Calculated properties

compound; space group; system; measured; method; remark; result
HfZr4TiN6; Pm; -; -; MACE-MPA-0 (machine-learned potential); -; "shear modulus (Hill average) 131.9 GPa; Young's modulus (Hill average) 337.9 GPa"
PdNi2Sn; Fm-3m; -; -; DFT-PBE; -; formation energy -0.23 eV per atom
W2TeO9; Cmmm; -1.2% uniaxial strain along [001]; -; HSE06@PBE; -; calculated band gap 2.31 eV
MnFeCo3Ni3; P-4m2; -; -; DFT-PBEsol; -; net magnetic moment 1.39 μB per atom
AlBNP; P3m1; -2% biaxial strain in the (0001) plane; -; DFT (LDA); -; "energy relative to the unstrained cell 13.11 meV/atom; mean in-plane stress, positive in tension -9.758 GPa"
NaGaSeTe; R3m; -; -; r²SCAN+D3(BJ); -; formation energy -0.17 eV per atom
SnTiO3; Amm2; at 2.5 GPa; -; PET-OMAD-S (machine-learned potential); -; volume 12.1 Å³ per atom
Ga5P2As2Sb; Imm2; -; -; DFT-PBEsol; -; "longitudinal speed of sound in a polycrystal 5.054 km/s; transverse speed of sound in a polycrystal 2.933 km/s; elastic Debye temperature 342.4 K"
CaMg2AsBi; P3m1; -; -; DFT (LDA); -; volume 25.5 Å³ per atom
TaMo3SeTe7; -; sheet; -; PBE+D3(BJ); -; "mean distance to the nearest neighbour 2.722 Å; height between the outermost atoms 10.75 Å; lattice constant a 3.398 Å; lattice constant b 6.320 Å; mean distance from the Ta site to its 8 nearest neighbours 2.817 Å"
HgO; F-43m; -; HgO (montroydite, Pnma): density 11.23 g/cm³ (specific gravity); PBE+D3(BJ); doubtful; density 9.842 g/cm³
platinum diselenide; -; nanosheet, -2% biaxial strain in its plane; -; DFT-PBE; -; electron affinity 4.27 eV